Calculated properties

Q: What does r2SCAN+rVV10 give for Na2PdBr6 in P21/c?
A: The 4d orbital population per Pd atom (occupied states) is 8.5, the band center ε_4d − E_VBM of occupied Pd states is -3.32 eV, the 4p orbital population per Br atom (occupied states) is 5.4 and the band center ε_4p − E_VBM of occupied Br states is -1.46 eV.

Q: What does DFT-r2SCAN give for V4GaSnN2 in P-6m2?
A: The minimum V–N interatomic distance is 2.02 Å, the minimum V–Ga interatomic distance is 2.72 Å and the minimum V–Sn interatomic distance is 2.88 Å.